| Crystal | Space group | Case | Method | Remark | Result |
|---|---|---|---|---|---|
| SiO₂ (amorphous, free surface OH: 1.4 nm⁻²) | - | etch step (*O)SiF3 + HF(g) → *OH + SiF4(g) (HF breaking the last Si-O back bond, with a neighbouring group of the surface as the proton's relay; once the site has reacted with 2 HF), scission of the 1.59 Å bond at the Si with starting bonds Si-F 1.56, 1.57, 1.58 Å and Si-O 1.59 Å, in-plane cell area 1.45 nm² | RPBE//r2SCAN+rVV10 | not checked against measurements; one patch of a glass that a learned potential made; one site of one small amorphous model; the surface is metastable, as it has a lower form | pre-reaction adsorption energy (negative = favorable) -0.15 eV; relative energy of the separated products (separated reactants = 0) -0.33 eV; energy of the adsorbed products relative to the separated reactants -0.15 eV; E_des of the gaseous product -0.18 eV |
| polar orthorhombic (Pca21) Hf0.5Zr0.5O2 with Gd on 12.5% of the cation sites and compensating vacancies on 3.12% of the O sites | - | clamped to the polar phase's (111) plane at 0% biaxial strain, in its own lowest orientation, one quasi-random Hf14Zr14Gd4O62 cell | r2SCAN+rVV10 | - | effective coordination number of gadolinium 6.8; mean bond length around Gd 2.321 Å; effective coordination number of hafnium 6.5; mean bond length around Hf 2.123 Å; effective coordination number of zirconium 6.6; mean bond length around Zr 2.145 Å |
| clean β-Si₃N₄(10-10) slab | - | C atom (in C2H5; bonded to 2 H and C, and to Si of the surface) of reacted ZnEt2 (split into C2H5Zn (on N) and C2H5 (on Si)), surface coverage 0.76 nm⁻² | PBEsol ΔSCF on r2SCAN+rVV10 geometries | not checked against measurements; other products may be lower | CLS of C 1s relative to C bonded to 2 H, C and Zn in diethylzinc vapour 0.35 eV |
| single F atom adsorbed on a free-standing 2H-WSe₂ monolayer at +2% biaxial strain | - | - | rev-vdW-DF2 | such values missed their lab check | (+1/0) donor level above the valence band 0.01 eV; (+1/0) donor level below the conduction band 1.36 eV; vacuum-referenced (+1/0) charge transition level -5.40 eV; (0/−1) acceptor level above the valence band 0.49 eV; (0/−1) acceptor level below the conduction band 0.88 eV; vacuum-referenced (0/-1) charge transition level -4.91 eV |
| amorphous SiBCN with 8% H (modelled as Si28B24N54C8H10) | - | reaction B-N + CH3OH → B-OCH3 + H-N of one molecule with one B-N bond, at one 1.46 Å bond picked for a low transition state, with the attacked B bonded to 2 N and 1 C, and the leaving N to 1 B and 2 Si at angles of 109° and 114° to the bond, with the molecule beside it, before it reacts | r2SCAN+rVV10 | the glass is a bond-switching model | B–N distance for the scissile bond (attacked to departing atom) 1.51 Å; r(B_attacked–O_molecule) 1.73 Å; separation between the incoming molecule's O and the transferred H 0.99 Å; distance between the leaving N and the transferred H 3.31 Å |
| InGaZnO4 | P2/m | W on In's site next to a vacancy of Ga, with its cations ordered, on the In site with 6 O neighbours at a mean 2.19 Å, net spin 1 μB at charge +1 and 0 μB at charge 0, in a metastable form at charge +1 | r2SCAN meta-GGA | the same atoms are lower as another defect | mass-weighted structural difference ΔQ = (Σ mi ΔR_i²)^½ between charge states +1 and 0 1.71 amu^½ Å; largest shift in atomic position between the relaxed +1 and 0 charge states 0.15 Å |
| RhSi deposition by thermal ALD on (011)-oriented, silicon-terminated RhSi (isostructural with MnP, b < a < c) exposed to Rh(CH₂CHCH₂)(CO)₂ and then Si₂H₆ in each cycle | - | doses: 10 Pa for 2 s then 100 Pa for 10 s, with 5 s purges | a mean-field microkinetic model on RPBE//rev-vdW-DF2 (worse than guessing on published processes) | this model missed its lab check; growth from the precursor alone may be false; the model has no sink for the precursor's carbon, so any that stays limits growth; no growth of RhSi; that may be false, as this functional puts deposition too far uphill | net Rh GPC at 100 °C 0.053 atoms/nm²; net Si GPC at 100 °C 0.054 atoms/nm² |
| NiCl₂ adsorbed on the (100) facet of NiAl with Al as the terminating layer | - | - | rev-vdW-DF2 | - | change in zero-point energy upon adsorption 0.03 eV; q_Bader(ads) -2.51 e; ΔΦ_ads at an area of 1.0 nm² per adsorbate 0.45 eV; wavenumber of the stiffest harmonic adsorbate mode 277 1/cm |
| zinc-blende SiGe | F-43m, No. 216 | (Fᵢ–Oᵢ) defect complex, an ordered alloy, charge 0, spin 1/2, about Cs symmetry, nucleus: Si with 4 Ge at 2.38 to 2.40 Å, 2.38 Å from the atom with the most spin | HSE06 hybrid DFT | this charge is never the stable one; sensitive to the k-mesh | integrated spin magnetization in the atom's Voronoi volume 0.056 electrons; spin-up minus spin-down s occupation in the atom's PAW sphere 0.003 electrons; site-projected net spin of p character (PAW sphere) 0.014 electrons; d-projected spin magnetization within the atom's PAW sphere 0.004 electrons |
| amorphous In-Ga oxide (In:Ga = 2:1) | - | O atom (neighbours Ga at 1.91 Å (which has 4 O), Ga at 1.98 Å (5 O), In at 2.28 Å (6 O), In at 2.32 Å (6 O)), defect-free, quenched sample 7, 1 eV broadening, energy scale calibrated to ZnO's measured peak | LAK with a full core hole on r2SCAN geometries | such values missed their lab check; a learned potential made the glass | O K-edge onset energy (σ = 0.25 Mb) 532.69 eV; O K-edge XAS centroid (528–548 eV) 538.23 eV; X-ray absorption peak energy Ep (O K edge, 1st of 2 peaks) 534.6 eV; O K-edge XAS peak position (peak 2 of 2) 538.9 eV |
| Ru solute atom in the Σ7 (321)/[-111] symmetric tilt GB in face-centred cubic Rh | - | solute coverage of one atom per 0.81 nm² | RPBE | only its sign in r2SCAN was checked against measurements | solute-induced change in the work of separation per solute atom in the Rice-Wang model, lowest-energy site on either fracture surface (negative = embrittling) -0.04 eV |
| nickel disilicide | Fm-3m, No. 225 | Ca diffusing by the vacancy mechanism, Si-site substitutional–vacancy pair, vacancy also on the Si site | RPBE on r2SCAN geometries | the same calculation in r2SCAN missed its lab check | activation energy of diffusion at a fixed vacancy concentration 0.66 eV |
| c-CeO₂(111) (fluorite, Fm-3m, free-standing slab, 6 cation layers) | - | 1x2 cell, bare film, Y-doped at 2 Ce sites with 1 O vacancy, cell area 102 Å², dopants in the 2nd cation layer | one-shot HSE06 on r2SCAN+rVV10 orbitals and geometries | not checked against measurements; the k-mesh can miss a band edge | ionization energy of the surface near the dopants 6.74 eV; ionization energy at the surface far from the dopants 7.19 eV |
| clean θ-TaN(0001) slab terminated in Ta | - | ordered monolayer of the phosphonic acid C10H6F17O3P (R-PO(OH)2 → RPO3H* + ½ H2, R = 1H,1H,2H,2H-perfluorodecyl), 2.69 molecules/nm², 1 per cell | rev-vdW-DF2 | not checked against measurements | work function of the bare surface 5.29 eV |
| osmium monosilicide | Pm-3m, No. 221 | free-standing (100) slab, 0.73 nm thick,, atomic layers: 5, termination: Si on both faces | r2SCAN meta-GGA | a lower magnetic state may have been missed; magnetic here, unlike the bulk, perhaps spuriously; functionals differ widely on its moments; another spin state competes | largest local magnetic moment on any atom 0.21 μB; minimum atomic magnetic moment m_min (negative when opposite to the largest moment) 0.00 μB; sum of local magnetic moments per 5-atom cell 0.76 μB |
| a single Pt adatom on bare RuO2(110) | - | - | transition-state theory on r2SCAN+rVV10 with rev-vdW-DF2's prefactor | this method missed its lab check on barriers; the slab's magnetism may be an artefact | single-path hopping rate in the most favourable direction at 25 °C 3.4 s⁻¹; single-path hopping rate in the most favourable direction at 100 °C 960 s⁻¹; single-path hopping rate in the most favourable direction at 250 °C 590000 s⁻¹; single-path hopping rate in the most favourable direction at 400 °C 2.1e+07 s⁻¹ |
| amorphous In-Ga-Zn oxide (In:Ga:Zn = 1:2:1) | - | O atom (of a hydroxyl; neighbours Ga at 1.90 Å (which has 4 O), Ga at 1.95 Å (5 O); H at 0.967 Å; 0.97 Å from the defect) at interstitial H (charge +1; as a hydroxyl; nearest metals Ga at 2.4 Å, Ga at 2.5 Å, Zn at 2.9 Å, In at 3.1 Å and Ga at 3.2 Å), 1 eV broadening, energy scale calibrated to ZnO's measured peak | LAK with a full core hole on r2SCAN geometries | such values missed their lab check; a learned potential made the glass | O K-edge onset energy (σ = 0.25 Mb) 533.71 eV; O K-edge XAS centroid (528–548 eV) 539.48 eV; X-ray absorption peak energy Ep (O K edge, 1st of 2 peaks) 537.1 eV; O K-edge XAS peak position (peak 2 of 2) 542.4 eV |
| amorphous Ga-Zn oxide (Ga:Zn = 5:1) | - | O atom (of a hydroxyl; neighbours Ga at 2.01 Å (which has 4 O), Ga at 2.01 Å (3 O); H at 0.970 Å; 0.97 Å from the defect) at interstitial H (charge -1; as a hydroxyl; nearest metals Ga at 2.4 Å, Ga at 2.5 Å, Ga at 2.6 Å, Ga at 3.1 Å and Ga at 3.2 Å) | r2SCAN ΔSCF | a learned potential made the glass; metals trap two of the electrons; includes a lasting rearrangement of the glass; without the cell's charged background, about 0.2 eV higher per unit of positive charge | O 1s BE shift vs. mean O BE of the defect-free film 1.38 eV |
| amorphous In-Ga-Zn oxide (In:Ga:Zn = 10:1:1) | - | O atom (bonded to 2 In and 2 Zn; 3.11 Å from the defect) at interstitial H (charge -1; as H on metal; nearest metals In at 1.9 Å, In at 2.1 Å, Ga at 2.3 Å, Ga at 2.6 Å and In at 2.8 Å) | r2SCAN meta-GGA | such values missed their lab check; a learned potential made the glass; usually not the lowest form at this charge; the sign means little, as η is near 1 | ¹⁷O quadrupolar coupling constant C_Q 2.93 MHz; electric field gradient asymmetry parameter 0.95 |
| amorphous In-Zn-O with In:Zn = 5:1 | - | Zn atom (bonded to 5 O at 1.98 to 2.36 Å), no defects, quench #6 | r2SCAN meta-GGA | such values missed their lab check; a learned potential made the glass | QCC C_Q for Zn-67 -24.4 MHz; electric field gradient asymmetry parameter 0.88 |
| Pca2_1 Hf₀.₅Zr₀.₅O₂ (001) slab in vacuum (6 cation layers) | - | [001] polar axis, layer-by-layer Hf/Zr ordering, HCl adsorption on both faces (1 per face per 26 Å²), faces assigned by as-cut polarity | one-shot HSE06 on r2SCAN+rVV10 orbitals and geometries | not checked against measurements; the film left that phase as it relaxed, and what it became depends on the search; rough, as the bare film leaves this phase | total-energy change on adsorption per HCl added to the pristine slab (negative if stabilizing) -1.772 eV |
| gaseous Sn(OMe)3 | - | name: trimethoxotin | G0W0@ωB97X-D3(BJ)//ωB97X-D3(BJ) | not checked against measurements | binding energy of occupied level 1, counted from the highest, with levels of like energy grouped 8.8 eV; binding energy of occupied level 2, counted from the highest, with levels of like energy grouped 10.2 eV; binding energy of occupied level 3, counted from the highest, with levels of like energy grouped 10.5 eV; binding energy of occupied level 4, counted from the highest, with levels of like energy grouped 10.8 eV; binding energy of occupied level 5, counted from the highest, with levels of like energy grouped 11.1 eV; binding energy of occupied level 6, counted from the highest, with levels of like energy grouped 11.2 eV |
| carbon | Fd-3m, No. 227 | Mo_C, charge -1, spin 1/2, about D2d symmetry, nucleus: C with 4 C at 1.50 to 1.56 Å, 2.59 Å from the atom with the most spin, mean of 8 alike | r2SCAN on HSE06 geometries | - | integrated spin magnetization in the atom's Voronoi volume 0.008 electrons |
| 3C-gallium(III) phosphide | - | Ti_Ga, q = 0, S = 1/2, point group approx. D2 | r2SCAN on HSE06 geometries | - | summed spin population Σρ(Ga) 0.09 electrons; summed spin population Σρ(P) 0.03 electrons; summed spin population Σρ(Ti) 0.89 electrons |
| (001)-(2×1) surface of Ge, clean away from the reaction site | - | reaction GeH3* → GeH2* + H* (decomposition of an adsorbed fragment; the group's H moves to a surface Ge atom that is three or more bonds from its site) at the two atoms of one dimer (Ge-GeH3 and Ge-H), cell cross-section 2.56 nm² parallel to the surface | HSE06-D3(BJ)//r2SCAN+rVV10 | not checked against measurements | E_rxn 0.58 eV; reaction energy to the product at the most stable site found -0.35 eV |
| aqueous-phase [Mg(H₃SiO₄)(OH)(H₂O)₄] | - | octahedral, singlet, ligand bound by 1 O, protonated at O ×3; ligand, in any protonation state: silicate | ωB97M-V/SMD//B3LYP-D4 with no outer waters | - | Mg–O(ligand) WBI 0.12; Wiberg index for the magnesium–hydroxide bond 0.12; minimum magnesium–water Wiberg bond index 0.07; Mg–H₂O Wiberg bond order (highest value) 0.09 |
| ruthenium aluminide | Pm-3m, No. 221 | Ca diffusing by the vacancy mechanism, Ru-site substitutional–vacancy pair, vacancy also on the Ru site | RPBE on r2SCAN geometries | not checked against measurements | solute–vacancy binding energy (positive = attractive) 0.36 eV |
| amorphous In-Zn oxide (In:Zn = 1:1) | - | In atom (bonded to 6 O; 2.70 Å from the defect) at interstitial H (charge +1; as a hydroxyl; nearest metals In at 2.4 Å, Zn at 2.4 Å, In at 2.7 Å, Zn at 2.7 Å and In at 2.7 Å) | LAK on r2SCAN geometries | such values missed their lab check, which had only other elements; a learned potential made the glass | ¹¹⁵In NMR quadrupolar coupling parameter C_Q -131 MHz |
| Cu(P(CH3)3)(acac) adsorbed on Al/Cu-terminated θ-CuAl2(101) | - | acac: acetylacetonate | optB88-vdW//rev-vdW-DF2 | the same calculation in rev-vdW-DF2 missed its lab check on binding energies; some starts fell apart, so it may be short-lived | harmonic ΔG_ads at 200 °C, 10 Pa -1.38 eV; harmonic ΔG_ads at 300 °C, 10 Pa -1.08 eV; harmonic ΔG_ads at 400 °C, 10 Pa -0.78 eV |
| Ge₄Se₃S | P-1, No. 2 | Ba_Ge, ordered alloy phase, 2i site with 1 S and 2 Se in the first coordination shell, ⟨d⟩ = 2.53 Å, atoms exchanged with pure-element reservoirs | r2SCAN+rVV10 with HSE06 band edges | not checked against measurements | formation energy for EF in the middle of the band gap -3.93 eV; favoured charge state with the Fermi energy at the middle of the band gap 0.00 e |
| GaN | P63mc | recoiling N atom, wurtzite structure, bonded to 4 Ga, 192-atom cell at 0 K, kicked along [0.19 0.81 -1 0.17], 14° from pointing at a bonded neighbour, on a line that passes 0.5 Å from the Ga atom 1.9 Å ahead, one trajectory after a recoil of 20.6 eV | r2SCAN molecular dynamics | - | ΔE_pot at 26.71 fs (relative to the pristine crystal) 11.49 eV; ΔE_pot at 39.01 fs (relative to the pristine crystal) 13.07 eV; ΔE_pot at 57.66 fs (relative to the pristine crystal) 15.24 eV; ΔE_pot at 88.88 fs (relative to the pristine crystal) 16.49 eV; ΔE_pot at 130.99 fs (relative to the pristine crystal) 14.80 eV; ΔE_pot at 197 fs (relative to the pristine crystal) 11.56 eV |
| reaction cyclo[CH2CH2CH2CH2CH]* → cyclo[CH2CH2CH2CHCH]* + H* on Mo/N-terminated β-Mo2N(001) | - | - | r2SCAN+rVV10//rev-vdW-DF2 | not checked against measurements | ΔE_rxn (species adsorbed separately) -0.37 eV |